First-principles data

Q: What does r2SCAN+SOC give for the (100) surface of alpha-ThSi2-type LaSi2 in I41/amd (10.7 Å film)?
A: The density of states within about 0.2 eV of the Fermi level is 0.489 states/eV per atom.

Task: estimate the PBE result for orthorhombic Mo2WTa in No. 35.
Answer: density of states within about 0.2 eV of the Fermi level 0.444 states/eV per atom and mean Fermi velocity 6.853 10⁵ m/s

Q: What does r2SCAN+D3(BJ) give for the (110) surface of LuAuSn in F-43m (11.6 Å film)?
A: The density of states within about 0.2 eV of the Fermi level is 0.358 states/eV per atom.

Task: estimate the PBEsol result for the (110) surface of IrPd in P4/mmm (3.9 Å film).
Answer: density of states within about 0.2 eV of the Fermi level 1.824 states/eV per atom

Task: estimate the LDA (VWN)+SOC result for Pt (platinum).
Answer: density of states within about 0.2 eV of the Fermi level 1.529 states/eV per atom and mean Fermi velocity 4.237 10⁵ m/s

Task: estimate the LDA (VWN) result for a sheet of rhombohedral NiTe (nickel(II) telluride) in No. 166 (3 layers thick).
Answer: density of states within about 0.2 eV of the Fermi level 0.696 states/eV per atom

Q: What does PW91 give for a (110) film of In (indium) (about 13 Å thick, with silver in place of the outermost indium)?
A: The density of states within about 0.2 eV of the Fermi level is 0.366 states/eV per atom.

Q: What does LDA give for tetragonal molybdenum disilicide?
A: The density of states within about 0.2 eV of the Fermi level is 0.086 states/eV per atom.

Task: estimate the r²SCAN result for a sheet of trigonal HfTe2 (hafnium ditelluride) in No. 164 (1-layer slab).
Answer: density of states within about 0.2 eV of the Fermi level 0.234 states/eV per atom

Task: estimate the PBEsol result for a (001) film of NiFe2O3 (about 13 Å thick, with chromium in place of the outermost iron).
Answer: density of states within about 0.2 eV of the Fermi level 0.825 states/eV per atom, spin polarisation near the Fermi level -6.92 % and largest spin moment on one atom 3.570 μB

Q: What does LDA give for TiIrSi2 in Pmc21?
A: The density of states within about 0.2 eV of the Fermi level is 0.616 states/eV per atom.

Q: What does PBEsol give for the (010) orthorhombic dimolybdenum carbide surface (film thickness 6.0 Å)?
A: The density of states within about 0.2 eV of the Fermi level is 0.785 states/eV per atom.